DFT results

compound, space group, system, theory, remark, result
Hf2MoCd, P4/mmm, -, HSE06, -, theoretical band gap 0.0 eV
Ti6MoCo5 intermetallic, Immm, -, PBEsol, -, density of states within about 0.4 eV of the Fermi level 0.912 states/eV per atom; spin polarisation near the Fermi level 11.10 %; largest spin moment on one atom 0.573 μB
Ca8Zn6CdIn intermetallic, Cmmm, -, r2SCAN, -, density of states within about 0.4 eV of the Fermi level 0.604 states/eV per atom
TeSO4, C2/c, pressurized to 8 GPa, HSE06+D3, -, lattice constant a 6.982 Å; lattice constant b 10.58 Å; lattice constant c 5.022 Å; density 4.409 g/cm³; mean distance to the nearest neighbour 1.674 Å; shortest distance from S to its first shell of neighbours 1.443 Å
C9H5F3MoO3, P1, pressurized to 8 GPa, DD-r2SCANH, -, theoretical band gap 5.5 eV
barium strontium oxide (BaSr3O3), Imm2, -, PBEsol+D3, -, hole mass (harmonic mean over directions) 0.554 m_e
potassium magnesium iodide (K2MgI4), Cmmm, -, PBEsol, without LO-TO splitting, highest zone-center phonon 216 cm-1
EuMg2La, Fm-3m, -, PET-OMat-S (machine-learned potential), without LO-TO splitting, highest zone-center phonon 185 cm-1